formula & space group & theory & remark & magnetic moment [μ_B/atom] \\
\hline
CoPtAgAl & No. 216 & r2SCAN & doubtful & 0.41 \\